According to r²SCAN, N on O's site with added H near the interface of amorphous Al2O3 on ZnO(11-20) (within ZnO, 2.3 Å from interface no. 1) (remark: one site in one model; the passivant doesn't stay bonded at the defect; not checked against measurements) has a binding energy (positive if bound) relative to interstitial H 5.5 Å into the ZnO (Fermi level at the VBM of ZnO) of 0.67 eV.